Computed values

BaBiF5 (C2/c) was studied in r²SCAN, where its n(Ba 5p) per atom summed over filled states equals 5.9, its band center ε_5p − E_VBM of occupied Ba states equals -9.80 eV, its n(Bi 6s) per atom summed over filled states equals 1.9, its band center ε_6s − E_VBM of occupied Bi states equals -7.19 eV, its n(Bi 6p) per atom summed over filled states equals 1.0 and its band center ε_6p − E_VBM of occupied Bi states equals -4.12 eV.
Within r²SCAN, Ti2Cu2AuZn2 (R-3m) is found to have a n(Ti 3d) per atom summed over filled states of 3.2, a centre of gravity of the occupied Ti 3d states with respect to the Fermi energy of -1.83 eV, a n(Cu 3d) per atom summed over filled states of 9.7, a centre of gravity of the occupied Cu 3d states with respect to the Fermi energy of -3.43 eV, a n(Au 5d) per atom summed over filled states of 9.7 and a centre of gravity of the occupied Au 5d states with respect to the Fermi energy of -5.36 eV.
Al3O4F (Cc) was studied in r²SCAN, where its n(Al 3p) per atom summed over filled states equals 0.6, its band center ε_3p − E_VBM of occupied Al states equals -4.09 eV, its n(O 2p) per atom summed over filled states equals 5.2, its band center ε_2p − E_VBM of occupied O states equals -2.59 eV, its n(F 2p) per atom summed over filled states equals 5.6 and its band center ε_2p − E_VBM of occupied F states equals -5.67 eV.
Within r²SCAN, CuZnGa (F-43m) is found to have a n(Ga 4p) per atom summed over filled states of 2.8 and a centre of gravity of the occupied Ga 4p states with respect to the Fermi energy of -3.12 eV.
Gd2AlGe6 (C2/m) was studied in r²SCAN, where its n(Gd 5d) per atom summed over filled states equals 2.2, its centre of gravity of the occupied Gd 5d states with respect to the Fermi energy equals -3.03 eV, its n(Gd 4f) per atom summed over filled states equals 7.1, its centre of gravity of the occupied Gd 4f states with respect to the Fermi energy equals -5.71 eV, its n(Al 3p) per atom summed over filled states equals 2.0 and its centre of gravity of the occupied Al 3p states with respect to the Fermi energy equals -5.24 eV.
Am2O2Cl (P-3m1) was studied in r²SCAN, where its n(Cl 3p) per atom summed over filled states equals 5.3 and its centre of gravity of the occupied Cl 3p states with respect to the Fermi energy equals -5.77 eV.
Within r2SCAN+rVV10, K2BaMgSb2 (Pmc2_1) is found to have a n(K 3p) per atom summed over filled states of 6.0, a band center ε_3p − E_VBM of occupied K states of -14.83 eV, a n(Ba 5p) per atom summed over filled states of 6.0, a band center ε_5p − E_VBM of occupied Ba states of -13.21 eV, a n(Sb 5s) per atom summed over filled states of 1.8 and a band center ε_5s − E_VBM of occupied Sb states of -8.01 eV.
Zr4CuGe (I422) was studied in r²SCAN, where its n(Ge 4p) per atom summed over filled states equals 3.2 and its centre of gravity of the occupied Ge 4p states with respect to the Fermi energy equals -2.80 eV.
Within r²SCAN, RuNb3(PO4)6 (R3) is found to have a n(O 2p) per atom summed over filled states of 5.0 and a band center ε_2p − E_VBM of occupied O states of -5.52 eV.
Within r²SCAN, La4Fe2Sn5 (P-1) is found to have a n(Sn 5s) per atom summed over filled states of 1.4, a centre of gravity of the occupied Sn 5s states with respect to the Fermi energy of -7.40 eV, a n(Sn 5p) per atom summed over filled states of 2.9 and a centre of gravity of the occupied Sn 5p states with respect to the Fermi energy of -2.23 eV.
K5Tl(CO3)Se3 (P-1) was studied in r²SCAN, where its n(K 3p) per atom summed over filled states equals 6.0, its band center ε_3p − E_VBM of occupied K states equals -13.12 eV, its n(Tl 6s) per atom summed over filled states equals 1.2, its band center ε_6s − E_VBM of occupied Tl states equals -5.85 eV, its n(Tl 6p) per atom summed over filled states equals 1.4 and its band center ε_6p − E_VBM of occupied Tl states equals -3.02 eV.
SrPdRuO6 (P312) was studied in r²SCAN, where its n(Pd 4d) per atom summed over filled states equals 7.8, its centre of gravity of the occupied Pd 4d states with respect to the Fermi energy equals -4.34 eV, its n(Ru 4d) per atom summed over filled states equals 5.4, its centre of gravity of the occupied Ru 4d states with respect to the Fermi energy equals -4.79 eV, its n(O 2p) per atom summed over filled states equals 4.8 and its centre of gravity of the occupied O 2p states with respect to the Fermi energy equals -3.32 eV.
Within r²SCAN, Cu2ZnAl (P4/mmm) is found to have a n(Cu 3d) per atom summed over filled states of 9.8, a centre of gravity of the occupied Cu 3d states with respect to the Fermi energy of -4.00 eV, a n(Zn 3d) per atom summed over filled states of 10, a centre of gravity of the occupied Zn 3d states with respect to the Fermi energy of -8.06 eV, a n(Al 3p) per atom summed over filled states of 3.0 and a centre of gravity of the occupied Al 3p states with respect to the Fermi energy of -4.37 eV.
Within r²SCAN, CaPdUO6 (P-31c) is found to have a n(Pd 4d) per atom summed over filled states of 7.8, a band center ε_4d − E_VBM of occupied Pd states of -3.92 eV, a n(U 6d) per atom summed over filled states of 1.6, a band center ε_6d − E_VBM of occupied U states of -3.79 eV, a n(U 5f) per atom summed over filled states of 2.5 and a band center ε_5f − E_VBM of occupied U states of -2.06 eV.
Within r2SCAN+rVV10, C10H8N2O8 (P2_1/c) is found to have a n(N 2p) per atom summed over filled states of 3.1 and a band center ε_2p − E_VBM of occupied N states of -5.76 eV.
Y2Cu2Se (R-3m) was studied in r²SCAN, where its n(Y 4d) per atom summed over filled states equals 2.1, its centre of gravity of the occupied Y 4d states with respect to the Fermi energy equals -2.81 eV, its n(Cu 3d) per atom summed over filled states equals 9.7, its centre of gravity of the occupied Cu 3d states with respect to the Fermi energy equals -3.42 eV, its n(Se 4p) per atom summed over filled states equals 4.7 and its centre of gravity of the occupied Se 4p states with respect to the Fermi energy equals -4.46 eV.
BaSbO2F (Cmcm) was studied in r²SCAN, where its n(Ba 5p) per atom summed over filled states equals 5.9, its band center ε_5p − E_VBM of occupied Ba states equals -11.25 eV, its n(Sb 5s) per atom summed over filled states equals 1.4, its band center ε_5s − E_VBM of occupied Sb states equals -6.49 eV, its n(Sb 5p) per atom summed over filled states equals 1.7 and its band center ε_5p − E_VBM of occupied Sb states equals -3.35 eV.
Within r²SCAN, Y3Ag2Ga9 (Immm) is found to have a n(Ga 4p) per atom summed over filled states of 2.2 and a centre of gravity of the occupied Ga 4p states with respect to the Fermi energy of -3.70 eV.
Sr2Ag4Zn3Sn (P-4m2) was studied in r²SCAN, where its n(Ag 4d) per atom summed over filled states equals 9.9, its centre of gravity of the occupied Ag 4d states with respect to the Fermi energy equals -5.16 eV, its n(Zn 3d) per atom summed over filled states equals 10, its centre of gravity of the occupied Zn 3d states with respect to the Fermi energy equals -7.50 eV, its n(Sn 5s) per atom summed over filled states equals 1.7 and its centre of gravity of the occupied Sn 5s states with respect to the Fermi energy equals -7.33 eV.
Within r2SCAN+rVV10, CaLa2YBi4 (P2/m) is found to have a n(Bi 6p) per atom summed over filled states of 4.0 and a centre of gravity of the occupied Bi 6p states with respect to the Fermi energy of -1.31 eV.
GaSn2Bi (P4/mmm) was studied in r2SCAN+rVV10, where its n(Ga 4s) per atom summed over filled states equals 1.7, its centre of gravity of the occupied Ga 4s states with respect to the Fermi energy equals -4.84 eV, its n(Ga 4p) per atom summed over filled states equals 1.6, its centre of gravity of the occupied Ga 4p states with respect to the Fermi energy equals -4.07 eV, its n(Sn 5s) per atom summed over filled states equals 1.7 and its centre of gravity of the occupied Sn 5s states with respect to the Fermi energy equals -6.50 eV.
Within r²SCAN, Cs2PaW3O12 (R-3m) is found to have a n(W 5d) per atom summed over filled states of 3.1, a centre of gravity of the occupied W 5d states with respect to the Fermi energy of -6.94 eV, a n(O 2p) per atom summed over filled states of 4.8 and a centre of gravity of the occupied O 2p states with respect to the Fermi energy of -5.27 eV.
Within r²SCAN, PtCuZnGa (F-43m) is found to have a n(Ga 4s) per atom summed over filled states of 1.3, a centre of gravity of the occupied Ga 4s states with respect to the Fermi energy of -7.79 eV, a n(Ga 4p) per atom summed over filled states of 2.9 and a centre of gravity of the occupied Ga 4p states with respect to the Fermi energy of -4.40 eV.
Within r²SCAN, Th2AmO6 (P-3m1) is found to have a n(Am 5f) per atom summed over filled states of 5.8, a band center ε_5f − E_VBM of occupied Am states of -1.46 eV, a n(O 2p) per atom summed over filled states of 4.7 and a band center ε_2p − E_VBM of occupied O states of -2.84 eV.
Within r²SCAN, Sr2NiRh2 (Cmce) is found to have a n(Ni 3d) per atom summed over filled states of 8.8, a centre of gravity of the occupied Ni 3d states with respect to the Fermi energy of -1.79 eV, a n(Rh 4d) per atom summed over filled states of 8.7 and a centre of gravity of the occupied Rh 4d states with respect to the Fermi energy of -2.08 eV.
K3ScS3 (C2/m) was studied in r2SCAN+rVV10, where its n(K 3p) per atom summed over filled states equals 6.0, its band center ε_3p − E_VBM of occupied K states equals -12.82 eV, its n(Sc 3d) per atom summed over filled states equals 1.7, its n(S 3p) per atom summed over filled states equals 5.1 and its band center ε_3p − E_VBM of occupied S states equals -0.93 eV.
Rb2BaSnTe4 (I-42m) was studied in r2SCAN+rVV10, where its n(Rb 4p) per atom summed over filled states equals 6.0, its band center ε_4p − E_VBM of occupied Rb states equals -10.72 eV, its n(Ba 5p) per atom summed over filled states equals 6.0, its band center ε_5p − E_VBM of occupied Ba states equals -13.05 eV, its n(Sn 5s) per atom summed over filled states equals 1.4 and its band center ε_5s − E_VBM of occupied Sn states equals -7.25 eV.
LaAg2GeSi (I4mm) was studied in r²SCAN, where its n(La 5d) per atom summed over filled states equals 2.2, its centre of gravity of the occupied La 5d states with respect to the Fermi energy equals -2.61 eV, its n(La 4f) per atom summed over filled states equals 0.2, its centre of gravity of the occupied La 4f states with respect to the Fermi energy equals -1.81 eV, its n(Ag 4d) per atom summed over filled states equals 9.7 and its centre of gravity of the occupied Ag 4d states with respect to the Fermi energy equals -5.40 eV.
Within r²SCAN, RbSnF5 (C2/c) is found to have a n(Rb 4p) per atom summed over filled states of 6.0, a band center ε_4p − E_VBM of occupied Rb states of -6.07 eV, a n(Sn 5s) per atom summed over filled states of 0.5, a band center ε_5s − E_VBM of occupied Sn states of -5.24 eV, a n(Sn 5p) per atom summed over filled states of 0.6 and a band center ε_5p − E_VBM of occupied Sn states of -2.78 eV.
Within r2SCAN+U, CsMn4O8 (C2/m) is found to have a n(Cs 5p) per atom summed over filled states of 6.0, a band center ε_5p − E_VBM of occupied Cs states of -7.89 eV, a n(Mn 3d) per atom summed over filled states of 4.8, a band center ε_3d − E_VBM of occupied Mn states of -5.06 eV, a n(O 2p) per atom summed over filled states of 4.9 and a band center ε_2p − E_VBM of occupied O states of -4.31 eV.
Sc6GaSn2 (P-62m) was studied in r²SCAN, where its n(Sn 5s) per atom summed over filled states equals 1.4, its centre of gravity of the occupied Sn 5s states with respect to the Fermi energy equals -7.65 eV, its n(Sn 5p) per atom summed over filled states equals 3.5 and its centre of gravity of the occupied Sn 5p states with respect to the Fermi energy equals -2.27 eV.
Within r²SCAN, Y3Mg3CuAuZn (P-6) is found to have a n(Y 4d) per atom summed over filled states of 2.4, a centre of gravity of the occupied Y 4d states with respect to the Fermi energy of -1.64 eV, a n(Cu 3d) per atom summed over filled states of 9.8, a centre of gravity of the occupied Cu 3d states with respect to the Fermi energy of -3.09 eV, a n(Au 5d) per atom summed over filled states of 9.6 and a centre of gravity of the occupied Au 5d states with respect to the Fermi energy of -5.18 eV.